DFT results

Q: What does PET-OMAD-S+D3(BJ) (machine-learned potential) give for Ag2Hg2P2Se3S5 (P1, No. 1)?
A: The G_VRH is 18.82 GPa, the polycrystalline Young's modulus (Hill) is 49.58 GPa, the highest Γ-point phonon frequency of the simulation cell is 528.1 1/cm, the alloy formation enthalpy from the Pc parent compounds AgHgPS4 and AgHgPSe4 is 0.646 meV/atom, the Poisson's ratio from the Hill-averaged bulk and shear moduli is 0.317 and the isotropic aggregate VP is 3.400 km/s.

Q: What does DFT (PBEsol) give for Y6In2GaP3 (C2/m, No. 12) (+1% isotropic strain within the (010) plane) (remark: without LO-TO splitting)?
A: The top zone-centre optical mode is 312 1/cm.

Task: estimate the PET-OMAD-S (machine-learned potential) result for ScInN2 (P2/m, No. 10).
Answer: cell volume per atom 11.9 Å3/atom

Task: estimate the HSE06 hybrid DFT result for AlGa2NAs2 (Imm2, No. 44).
Answer: formation energy -0.37 eV atom⁻¹

Task: estimate the r2SCAN meta-GGA result for CuHg2GaSe4 (I-42m, No. 121).
Answer: formation energy -0.40 eV atom⁻¹

Task: estimate the DFT (PBEsol) result for TiRu2Al3 (P4/mmm, No. 123).
Answer: lowest zone-center optical phonon frequency (negative if imaginary) 116.4 1/cm, ρab (phonon-limited, 300 K) 17.15 μΩ·cm, ρc (phonon-limited, 300 K) 37.11 μΩ·cm, electron-phonon coupling constant λ 0.360 and 300 K electron mean free path 5.487 nm

Task: estimate the HSE06 hybrid DFT result for FrCsAgInCl6 (F-43m, No. 216).
Answer: calculated minimum direct band gap 2.442 eV

Task: estimate the HISS result for ScZn5 (F-43m, No. 216).
Answer: cell volume per atom 16.1 Å3/atom

Q: What does r2SCAN meta-GGA give for MgIn2S2Te2 (C2)?
A: The electron band mass is 0.22 m₀.

Q: What does r2SCAN meta-GGA give for TiNi2Si (P63/mmc, No. 194)?
A: The cell volume per atom is 12.3 Å3/atom.

Q: What does mTASK give for MgAsSe2Br (C2/m) (remark: doubtful)?
A: The hole effective mass (harmonic mean over directions) is 1.004 m₀.

Task: estimate the DFT (PBEsol) result for Hf4CN3 (Pmmm, No. 47).
Answer: elastic Debye temperature θD 534.2 K

Q: What does HSE06 hybrid DFT give for CoAlSb (F-43m, No. 216)?
A: The formation energy is -0.18 eV atom⁻¹.

Q: What does PET-OMat-S (machine-learned potential) give for WC-type molybdenum mononitride (remark: without LO-TO splitting)?
A: The top zone-centre optical mode is 425 1/cm.

Q: What does SevenNet-l3i5 (machine-learned potential) give for Ca4CoCuAg2N2 (I4/mmm)?
A: The cell volume per atom is 19.2 Å3/atom.

Task: estimate the vdW-DF2 result for Mg3Zn3S2Te4 (Cm).
Answer: cell volume per atom 29.9 Å3/atom

Q: What does HSE12s give for SrZn2GaSi (I4mm, No. 107) (uniaxial strain ∥ [100]: +2.4%, transverse dimensions constant)?
A: The electronic density of states near the Fermi level (within about 0.2 eV) is 0.212 states/eV per atom, the E(ε) − E(0) is 4.277 meV/atom and the σ (uniaxial, tension positive) is 2.730 GPa.

Task: estimate the LAK result for MgNbOsGa (F-43m).
Answer: calculated energy band gap 0.77 eV

Q: What does DFT (PBEsol) give for CaYPd4Zn2 (P-6m2, No. 187) (remark: without LO-TO splitting)?
A: The top zone-centre optical mode is 215 1/cm.

Task: estimate the PET-OMat-S (machine-learned potential) result for chalcopyrite beryllium silicon nitride (under an applied pressure of 5 GPa).
Answer: Tr(κL)/3 at 300 K 182.0 W/mK, 300 K lattice thermal conductivity (LTC) transverse to the c axis 174.2 W/mK, lattice thermal conductivity κL along c at 300 K 197.5 W/mK and Tr(κL)/3 at 300 K with zero isotopic mass variance 190.7 W/mK

Q: What does DFT (PBEsol) give for TiTaSi2 (P2/m)?
A: The electronic density of states near the Fermi level (within about 0.2 eV) is 0.728 states/eV per atom, the mean carrier speed at the Fermi energy is 4.437 10⁵ m/s, the G_VRH is 42.22 GPa, the polycrystalline Young's modulus (Hill) is 116.9 GPa, the Poisson's ratio from the Hill-averaged bulk and shear moduli is 0.384 and the isotropic aggregate VP is 5.344 km/s.

Task: estimate the DFT (PBEsol) result for SrCaBr2 (R-3m, No. 166) (under uniaxial strain of +3% in the [1-100] direction) (remark: without LO-TO splitting).
Answer: top zone-centre optical mode 156 1/cm

Q: What does DFT (PBEsol) give for LaEuPo2 (P4/mmm, No. 123) (shear strain of +1.5% between the [001] and [100] directions) (remark: without LO-TO splitting)?
A: The top zone-centre optical mode is 132 1/cm.

Task: estimate the DFT (PBEsol) result for full-Heusler MnCo2Sb.
Answer: formation energy -0.07 eV atom⁻¹